First-principles data

We ran r2SCAN on NaBaMoN3 [C2/c] and found that its distance to the next valence band is 0.33 eV.
We ran r2SCAN on PbNaCsO3 [Cmcm, #63] and found that its distance to the next valence band is 0.00 eV.
When PdLa2CaO6 [P2_1/c, #14] is calculated with r2SCAN, the distance to the next valence band is 0.00 eV.
We ran r2SCAN on VO2F [P3_1, #144] and found that its distance to the next valence band is 0.00 eV.
When PbAlBaH [P3m1, #156] is calculated with r2SCAN+rVV10, the distance to the next valence band is 0.00 eV.
We ran r2SCAN on NbCuO3 [R-3, #148] and found that its distance to the next valence band is 0.00 eV.
We ran r2SCAN+rVV10 on C17H13N [C2/c, #15] and found that its distance to the next valence band is 0.00 eV.
We ran r2SCAN+rVV10 on ordered Rb1.5K0.5TlI3 [C2/m, #12] and found that its distance to the next valence band is 0.00 eV.